Simulation summary

With GGA-PBEsol, we obtain for the band of the rock of CH3 bonded to Al (mixed with the rock of CH3 bonded to Al and Ru; Al-C stretch of CH3 bonded to Al; the higher in wavenumber of 2 such; one mode per cell) at the reacting site after the step AlMe3 → AlMe2* + Me* on Ru(0001), with a quarter layer of O in hcp hollows (2×2) (1.0 nm² cell) (remark: not checked against measurements; the product may have lower forms) an infrared band strength per cell for out-of-plane polarisation of 44 km/mol.

Calculations on the band of the umbrella of CH3 bonded to N (6 modes per cell) at the reacting site after the step Zn-O-H* + Hf(NMe2)4 → Zn-O-Hf(NMe2)3* + HNMe2 (earlier: ZnMe2 binds at O-H and loses Me as CH4, then H2O replaces the grafted group's Me with OH, releasing CH4) on α-cristobalite SiO2(101) with 4.9 single silanols per nm² (1.6 nm² cell) with r2SCAN+rVV10 (remark: not checked against measurements; the product may have lower forms) yield an infrared band strength per cell for out-of-plane polarisation of 3.0 km/mol.

With r2SCAN+rVV10, we obtain for the band of the rock of CH3 bonded to Mo and Si (the 2nd highest in wavenumber of 3 such; 2 modes per cell) at the reacting site after the step SiHMe3 → SiMe3* + H* on clean (110) surface of molybdenum (supercell cross-section 1.1 nm²) (remark: not checked against measurements; the product may have lower forms) an infrared band strength per cell for out-of-plane polarisation of 0.2 km/mol.

With GGA-PBEsol, we obtain for the band of the bend of OH bonded to two Al (mixed with the rock of CH3 bonded to Al; the 4th highest in wavenumber of 4 such; one mode per cell) at the reacting site after the step O-SiMe3* + AlMe3 → O-AlMe2* + SiMe4 (earlier: SiMe3(NMe2) binds at O-H and loses NMe2 as HNMe2) on hydroxyl-covered (0001) face of alpha-Al<sub>2</sub>O<sub>3</sub> with 15.3 bridged OH groups/nm² (supercell cross-section 1.4 nm²) (remark: not checked against measurements; the product may have lower forms; less sure, as it couples to atoms that were held; rough, from few k-points) a total in-plane IR intensity per cell (both components added) of 330 km/mol.

With rev-vdW-DF2, we obtain for the band of the skeletal bend at CH bonded to two C and Hf (mixed with the antisymmetric Hf-C stretch of CH bonded to two C and Hf; skeletal bend at C bonded to three C and Hf; the 3rd highest in wavenumber of 3 such; one mode per cell) at the reacting site after the step Si-H* + Hf(MeCp)2Me(OMe) → Si-Hf(MeCp)2(OMe)* + CH4 on (2×1)-reconstructed Si(100) surface with each dimer atom capped by a single H (supercell cross-section 1.2 nm²) (remark: not checked against measurements; the product may have lower forms) an infrared band strength per cell for out-of-plane polarisation of 0.1 km/mol.

With GGA-PBEsol, we obtain for the band of the rock of NH2 bonded to Si (one mode per cell) at the reacting site after the step N-H* + SiMe3Cl → N-SiMe2Cl* + CH4 on β-Si3N4(0001) with 6.0 NH2 and 6.0 NH per nm² (1.5 nm² cell) (remark: not checked against measurements; the product may have lower forms; rough, from few k-points) a total in-plane IR intensity per cell (both components added) of 130 km/mol.

Calculations on the band of the N-H stretch of NH bonded to three Hf (one mode per cell) at the reacting site after the step N-H* + HfCl4 → N-HfCl3* + HCl on aminated monoclinic HfO<sub>2</sub>(001) with 3.8 bridging NH<sub>2</sub> and 3.8 bridging OH per nm² (supercell cross-section 1.1 nm²) with r2SCAN+rVV10 (remark: not checked against measurements; the product may have lower forms) yield an infrared band strength per cell for out-of-plane polarisation of 0.1 km/mol.

Calculations on the band of the rock of CH3 bonded to Si (the 3rd highest in wavenumber of 3 such; one mode per cell) at the reacting site after the step O-H* + SiMe3(NMe2) → O-SiMe3* + HNMe2 on Si<sub>0.5</sub>Ge<sub>0.5</sub>(100), with OH on each dimer's Si and H on its Ge, on alternate sides of the row (supercell cross-section 1.2 nm²) with r2SCAN+rVV10 (remark: not checked against measurements; one random arrangement of the alloy; the product may have lower forms) yield an infrared band strength per cell for out-of-plane polarisation of 0.0 km/mol.